Simulation summary

Task: estimate the r2SCANh result for rhombohedral KSbTe<sub>2</sub> (space group R-3m).
Answer: formation energy -0.62 eV per atom

Q: What does r2SCAN+rVV10 give for orthorhombic ordered CdTe<sub>0.25</sub>Se<sub>0.75</sub> (space group Pmm2)?
A: The formation energy is -0.67 eV per atom.

Task: estimate the r2SCAN+U result for orthorhombic AgTaWO<sub>6</sub> (space group Ima2).
Answer: formation energy -2.23 eV per atom

Task: estimate the DFT (r2SCAN) result for orthorhombic PuOsSi (space group Pnma).
Answer: formation energy -0.60 eV per atom